DFT results

According to r2SCAN+rVV10, C28H29ClCuN3O4 (P1) has an average net Bader charge per N atom of -1.25 e, an average net Bader charge per H atom of 0.06 e, an average net Bader charge per Cu atom of 0.74 e, an average net Bader charge per C atom of 0.08 e, an average net Bader charge per O atom of -1.06 e and an average net Bader charge per Cl atom of 3.29 e.
At the DFT (r2SCAN) level, Ba2Mg2As2O (C2/m) shows an average net Bader charge per Ba atom of 1.37 e, an average net Bader charge per Mg atom of 1.62 e, an average net Bader charge per As atom of -2.17 e and an average net Bader charge per O atom of -1.66 e.
At the DFT (r2SCAN) level, ScTaAl4 intermetallic (F-43m) shows an average net Bader charge per Sc atom of 1.43 e, an average net Bader charge per Ta atom of -0.13 e and an average net Bader charge per Al atom of -0.32 e.
At the r2SCAN+rVV10 level, strontium lanthanum magnesium nitride (SrLa2MgN) (P4/mmm) shows an average net Bader charge per Sr atom of 1.18 e, an average net Bader charge per La atom of 0.98 e, an average net Bader charge per Mg atom of -1.26 e and an average net Bader charge per N atom of -1.88 e.
At the DFT (r2SCAN) level, LuNi4Cd (F-43m) shows an average net Bader charge per Lu atom of 1.58 e, an average net Bader charge per Ni atom of -0.42 e and an average net Bader charge per Cd atom of 0.08 e.
At the DFT (r2SCAN) level, B2 RuGa (Pm-3m) shows an average net Bader charge per Ru atom of -0.56 e and an average net Bader charge per Ga atom of 0.56 e.
At the DFT (r2SCAN) level, bismuth chromium sulfide (Bi2CrS4) (C2/m) shows an average net Bader charge per Bi atom of 1.33 e, an average net Bader charge per Cr atom of 1.26 e and an average net Bader charge per S atom of -0.98 e.
According to r2SCAN+rVV10, Ba2Ir (C2/m) has an average net Bader charge per Ba atom of 0.84 e and an average net Bader charge per Ir atom of -1.66 e.
At the DFT (r2SCAN) level, BaCaSn3 intermetallic (P4_2/mmc) shows an average net Bader charge per Ba atom of 1.27 e, an average net Bader charge per Ca atom of 1.34 e and an average net Bader charge per Sn atom of -0.87 e.
At the r2SCAN+rVV10 level, KGaSe2 (C2/c) shows an average net Bader charge per K atom of 0.83 e, an average net Bader charge per Ga atom of 1.09 e and an average net Bader charge per Se atom of -0.96 e.
According to r2SCAN+rVV10, cesium mercury cadmium bromide (Cs3Hg2CdBr9) (P-3m1) has an average net Bader charge per Cs atom of 0.87 e, an average net Bader charge per Hg atom of 0.78 e, an average net Bader charge per Cd atom of 1.08 e and an average net Bader charge per Br atom of -0.58 e.
According to DFT (r2SCAN), Sc5Bi2 (Cmcm) has an average net Bader charge per Sc atom of 0.90 e and an average net Bader charge per Bi atom of -2.03 e.
At the DFT (r2SCAN) level, La2Co2In2C (C2/m) shows an average net Bader charge per La atom of 1.50 e, an average net Bader charge per Co atom of -0.48 e, an average net Bader charge per In atom of -0.40 e and an average net Bader charge per C atom of -1.24 e.
At the DFT (r2SCAN) level, spinel mercury chromium selenide shows an average net Bader charge per Hg atom of 0.45 e, an average net Bader charge per Cr atom of 1.28 e and an average net Bader charge per Se atom of -0.75 e.
According to r2SCAN+rVV10, scandium tin bismuth telluride (Sc4SnBiTe2) (P2/m) has an average net Bader charge per Sc atom of 1.54 e, an average net Bader charge per Sn atom of -1.79 e, an average net Bader charge per Bi atom of -1.58 e and an average net Bader charge per Te atom of -1.40 e.
According to DFT (r2SCAN), Ag4OF2 (I4/mmm) has an average net Bader charge per Ag atom of 0.63 e, an average net Bader charge per O atom of -1.04 e and an average net Bader charge per F atom of -0.74 e.
At the DFT (r2SCAN) level, ZrPd5 intermetallic (Cmmm) shows an average net Bader charge per Zr atom of 1.84 e and an average net Bader charge per Pd atom of -0.37 e.
At the DFT (r2SCAN) level, YHfAs2 (R-3m) shows an average net Bader charge per Y atom of 1.74 e, an average net Bader charge per Hf atom of 1.80 e and an average net Bader charge per As atom of -1.77 e.
According to DFT (r2SCAN), La2Pd3AuSn2 intermetallic (P3m1) has an average net Bader charge per La atom of 1.61 e, an average net Bader charge per Pd atom of -0.78 e, an average net Bader charge per Au atom of -1.01 e and an average net Bader charge per Sn atom of 0.07 e.
At the DFT (r2SCAN) level, Hf2CoNi intermetallic (Fm-3m) shows an average net Bader charge per Hf atom of 1.36 e, an average net Bader charge per Co atom of -1.34 e and an average net Bader charge per Ni atom of -1.39 e.
At the DFT (r2SCAN) level, PrAuAl (Pnma) shows an average net Bader charge per Pr atom of 1.49 e, an average net Bader charge per Au atom of -2.45 e and an average net Bader charge per Al atom of 0.96 e.
At the DFT (r2SCAN) level, dicobalt carbide (Co2C) (Pnnm) shows an average net Bader charge per Co atom of 0.52 e and an average net Bader charge per C atom of -1.03 e.
According to DFT (r2SCAN), YGaSn2 (I4/mmm) has an average net Bader charge per Y atom of 1.51 e, an average net Bader charge per Ga atom of -0.42 e and an average net Bader charge per Sn atom of -0.55 e.
According to r2SCAN+U, Li4MnSbO6 (C2) has an average net Bader charge per Li atom of 0.90 e, an average net Bader charge per Mn atom of 1.81 e, an average net Bader charge per Sb atom of 3.00 e and an average net Bader charge per O atom of -1.40 e.